DFT results

Task: estimate the rev-vdW-DF2 result for solid Sn(C5H10NO2)4 (C5H10NO2 has SMILES CCN(CC)C(=O)[O-]) (molecular crystal, space group C2/c, 2 formula units per primitive cell).
Answer: ρ 1.478 g/cc and unique-axis length 11.928 angstrom

Q: What does rev-vdW-DF2 give for solid Al2(C12H22N2Si2)(Me)4 (C12H22N2Si2 has SMILES C[Si](C)(C)[N-]c1ccccc1[N-][Si](C)(C)C) (molecular crystal, space group P2/c, 2 formula units per primitive cell)?
A: The ρ is 1.124 g/cc and the unique-axis length is 10.010 angstrom.

Q: What does rev-vdW-DF2 give for solid Zn2(C6H14NO)2(Et)2 (C6H14NO has SMILES CC([O-])CCN(C)C) (molecular crystal, space group P-1, 2 formula units per primitive cell) (remark: the volume may be wrong, to judge by measurements)?
A: The ρ is 1.411 g/cc and the wavenumber of the lowest-lying optical phonon at the Brillouin zone center is 41 cm^-1.

Q: What does r²SCAN+rVV10 give for monoclinic (P21/c) Hf0.5Zr0.5O2 with Al on 12.5% of the cation sites and compensating vacancies on 3.12% of the O sites (clamped to the polar phase's (001) plane at 0% biaxial strain, in its own lowest orientation, one quasi-random Hf14Zr14Al4O62 cell)?
A: The mass density is 7.508 g/cc and the effective polar optical phonon frequency is 347 cm^-1.

Q: What does r²SCAN+rVV10 give for polar orthorhombic ZrO2 (space group Pca2_1) with 6.25% of the cations replaced by Y and 6.25% by Nb ((001) film at -2% biaxial strain, one quasi-random Zr28Y2Nb2O64 cell)?
A: The mass density is 6.172 g/cc and the effective polar optical phonon frequency is 318 cm^-1.

Task: estimate the r²SCAN+rVV10 result for chromium-doped HfO2, monoclinic P21/c polymorph, 6.25% cation-site substitution, 1.56% of O sites vacant as compensation (stress-free, one quasi-random Hf30Cr2O63 cell).
Answer: mass density 9.834 g/cc and effective polar optical phonon frequency 346 cm^-1

Q: What does r²SCAN+rVV10 give for polar orthorhombic (Pca21) Hf0.5Zr0.5O2 with Pb on 3.12% of the cation sites and compensating vacancies on 1.56% of the O sites (stress-free, one quasi-random Zr16Hf15PbO63 cell)?
A: The mass density is 8.244 g/cc and the effective polar optical phonon frequency is 303 cm^-1.

Task: estimate the r²SCAN+rVV10 result for scandium-doped HfO2, monoclinic P21/c polymorph, 6.25% cation-site substitution, 1.56% of O sites vacant as compensation (clamped to the polar phase's (001) plane at -2% biaxial strain, in its own lowest orientation, one quasi-random Hf30Sc2O63 cell).
Answer: mass density 10.072 g/cc and effective polar optical phonon frequency 365 cm^-1

Task: estimate the rev-vdW-DF2 result for solid Ru(C14H20Si2) (C14H20Si2 has SMILES C[Si](C)(c1ccc[cH-]1)[Si](C)(C)[c-]1cccc1) (molecular crystal, space group P21/c, 4 formula units per primitive cell, hypothetical packing copied from the Os analogue).
Answer: ρ 1.608 g/cc and unique-axis length 8.371 angstrom

Q: What does r²SCAN+rVV10 give for calcium-doped ZrO2, monoclinic P21/c polymorph, 3.12% cation-site substitution, 1.56% of O sites vacant as compensation (clamped to the polar phase's (111) plane at +1% biaxial strain, in its own lowest orientation, one quasi-random Zr31CaO63 cell)?
A: The mass density is 5.972 g/cc and the effective polar optical phonon frequency is 338 cm^-1.

Task: estimate the r²SCAN+rVV10 result for wz-GaN with a cation-site B concentration of 6.25% (stress-free, one quasi-random Ga45B3N48 cell).
Answer: mass density 6.098 g/cc, effective polar optical phonon frequency in the plane normal to c 566 cm^-1 and effective polar optical phonon frequency parallel to the c axis 542 cm^-1

Q: What does rev-vdW-DF2 give for solid Ba(C5Me5)2(thf)2 (molecular crystal, space group C2/c, 4 formula units per primitive cell)?
A: The ρ is 1.354 g/cc and the unique-axis length is 20.418 angstrom.